HSE06-D3(BJ)//r2SCAN+rVV10 with a CCSD(T) cluster correction run on α-cristobalite SiO2(101) surface with 4.9 single silanol groups/nm², reaction O-SiHCl2* + H → O-SiCl2* + H2 (hydrogen abstraction by a radical; following O-H* + SiHCl3 → O-SiHCl2* + HCl; the grafted Si is bonded to one O of the surface), 1.63 nm² supercell (remark: not checked against measurements) finished: energy of reaction ΔE_r (reactants and products both separated) = -0.44 eV, reaction energy ΔE_r before product desorption, referenced to the separated reactants = -0.52 eV, E_des of the gas-phase product = 0.08 eV
r2SCAN ΔSCF on r2SCAN+rVV10 geometries run on (2×1)-reconstructed Si(100) surface with each dimer atom capped by one H, F atom (bonded to Ta; F-Ta 1.87 Å; one of 4 alike) of intact adsorbed TaF5, 0.85 nm⁻² coverage (remark: not checked against measurements) finished: initial-state part of the F 1s shift (relative to F bonded to Ta in gaseous TaF5, 1.88 Å from its heavy neighbour) = -0.32 eV
RPBE ΔSCF on r2SCAN+rVV10 geometries run on (111)-oriented CoSi2 with a bare surface ending in the atomic planes Si, Co, Si, O atom (bonded to S, and to Si of the surface; one of 2 alike) of intact adsorbed SO2, 0.91 nm⁻² coverage (remark: its lab check passed, but had no case like this) finished: Fermi-referenced O 1s XPS binding energy calibrated to a single measured peak = 531.18 eV
r2SCAN-D4//ωB97X-D3(BJ) run on gas-phase dissociative ionization e⁻ + C3H6 → allyl⁺ + H + 2 e⁻, parent molecule: propene, allyl: allyl radical finished: thermochemical threshold at 0 K = 11.73 eV